DFT results

Crystal; Symmetry; Case; Method; Remark; Result
Mn2Fe2Co3; I4/mmm; -; DFT-PBEsol; -; "polycrystalline shear wave velocity 3.270 km s⁻¹; ΘD (elastic) 493.6 K"
ordered Hf1.5Ti1.5CN2; P3m1, #156; tungsten at the hafnium position (W_Hf) (site 3 of 3), sublattice concentration 1/12; DFT-r2SCAN; -; "lattice constant a 3.128 Å; lattice parameter c 15.26 Å; doped-site bond distance d_avg, averaged over the 6 nearest neighbours 2.210 Å; volume change per atom -0.665 %"
Ag5PO4Te; P4/nmm; -; r2SCAN+SOC; -; "calculated widest gap in the density of states around EF 0.722 eV; calculated gap between the highest occupied and lowest unoccupied levels 0.722 eV"
Sc3Ru2Cu; P4/mmm, #123; (1 1 0)-oriented surface, 9.1 Å thick layer; DFT-r2SCAN; -; "average nearest-neighbour interatomic distance 2.679 Å; film thickness t from the outermost nuclear positions 6.903 Å; shortest interatomic distance 2.611 Å"
LaRuNAs; P4/nmm; (100) surface, 8.1 Å film; DFT-PBEsol; -; density of states N(E) averaged over approximately EF ± 0.2 eV 0.358 states/eV per atom
CsB3H3; Fm-3m, #225; neutral copper in an interstitial position (Cu_i), 28-atom cell, chemical potentials of the pure elements; DFT-HSE06; doubtful: it includes the strain energy of another functional's geometry; formation enthalpy 3.92 eV
Sc2SbTe; P4/mmm, #123; phosphorus at the tellurium position (P_Te), sublattice concentration 1/8; DFT-r2SCAN; -; energy of substitution -0.97 eV
NaMg2AlSe2S2; Fmm2; -; vdW-DF2; doubtful: it relaxed to a cell whose proportions differ from the given one's by over 8%; enthalpy of formation -1.46 eV per atom